DFT results

r²SCAN+U predicts that Rb<sub>2</sub>CaFeF<sub>6</sub> [I4/mmm, #139] has an average electron effective mass of 2.10 m_e.